Ti2Rh8ZnIn3Ga2 in I4/mmm, #139 was studied in SG4 (remark: doubtful: it includes the strain energy of another functional's geometry), where its energy of mixing from TiRh4Zn2Ga and TiRh4In2Ga in the P4/mmm structure equals -4.649 meV/atom.